cubic SrTiO3 [No. 221], cleavage along the (110) plane, ideal cubic perovskite, cut sharing one atomic plane between the two sides, O terminating both halves / PBEsol on rescaled r²SCAN geometries (remark: not checked against measurements; in r2SCAN the structure is unstable, or nearly so, even before it's strained; this cut was chosen for its relaxed work, and a flat one may break fewer bonds) / rigid W_sep (both faces together, unrelaxed) 4.47 J m⁻² / peak cohesive stress in unrelaxed cleavage, approximated by the stress at r2SCAN's peak-stress opening 30.6 GPa